First-principles data

- bond scission step c-[CH2CH2CH2CHCH]* → c-[CH2CH2CHCHCH]* + H* on the Sc/Si termination of ScSi(010) (lattice constants c < a < b): rev-vdW-DF2 (remark: not checked against measurements; the program warned about an electronic state) energy change of the surface reaction, each species adsorbed on its own -0.22 eV
- Ta(CH3)Cl4* → TaCl4* + CH3* on Al-terminated Al3Ta(110): rev-vdW-DF2 (remark: this method puts whole depositions too far uphill; the program warned about an electronic state) energy change of the surface reaction, each species adsorbed on its own -0.81 eV
- SiFI2(a) → SiI2(a) + F(a) on the Si-terminated (111) face of TiSi2, Strukturbericht C54: r2SCAN+rVV10//rev-vdW-DF2 (remark: not checked against measurements) energy change of the surface reaction, each species adsorbed on its own 0.30 eV
- elementary step CH3CCH* + * → CH2CCH* + H* on Mo(321): rev-vdW-DF2 (remark: not checked against measurements) energy change of the surface reaction, each species adsorbed on its own -0.21 eV
- surface reaction Ta(NH)I* → TaI* + NH* on the N termination of ε-phase TaN(10-11): optB88-vdW//rev-vdW-DF2 (remark: this method puts whole depositions too far uphill) energy change of the surface reaction, each species adsorbed on its own 0.33 eV
- dissociation of adsorbed Mo(NH3)Br4 into adsorbed Mo(NH2)Br4 and H on Mo/N-terminated β-Mo2N(001): optB88-vdW//rev-vdW-DF2 (remark: this method puts whole depositions too far uphill) energy change of the surface reaction, each species adsorbed on its own -0.21 eV
- clean Si(111)-(2×2) adatom reconstruction, reaction PH3(g) → PH2* + H* (dissociative adsorption; PH2 goes to the Si rest atom and H to the Si adatom) at an adatom and the nearest rest atom (bare Si and bare Si), surface supercell of 1.54 nm²: rev-vdW-DF2//r2SCAN+rVV10 (remark: not checked against measurements) reaction energy from separated reactants to product -1.81 eV
- the reaction Ni(CH3N(CH3)CH2C(CH3)O)* → Ni* + CH3N(CH3)CH2C(CH3)O* on Si-terminated NiSi2(111): optB88-vdW//rev-vdW-DF2 (remark: this method puts whole depositions too far uphill) energy change of the surface reaction, each species adsorbed on its own 0.13 eV
- bare W(110), reaction Ru(EtCp)(NC4H4) → C11H12NRu* + H* (by C-H scission; Ru(EtCp)(NC4H4) = (ethylcyclopentadienyl)(pyrrolyl)ruthenium), 1.13 nm² cell: rev-vdW-DF2//r2SCAN+rVV10 (remark: not checked against measurements) reaction energy from the separated reactants to the adsorbed products -4.45 eV
- clean Si(001)-2×1 with one Ga atom at the nearest top-layer site of the same type, not bonded to the site, reaction PH3(g) → PH2* + H* (dissociative adsorption) at the two atoms of one dimer (bare Si and bare Si), surface supercell of 2.36 nm²: r2SCAN+rVV10 (remark: not checked against measurements) reaction energy from separated reactants to product -2.37 eV
- reaction Ni(CH2CHCH2)(Cp)* → Ni(CH2CHCH2)* + (Cp)* on Ni(111): rev-vdW-DF2 (remark: this method puts whole depositions too far uphill) energy change of the surface reaction, each species adsorbed on its own -1.50 eV
- the reaction CH3CH2OH* + F* → CH3CH2O* + HF* on Ir(111): RPBE//rev-vdW-DF2 (remark: not checked against measurements) energy change of the surface reaction, each species adsorbed on its own 0.15 eV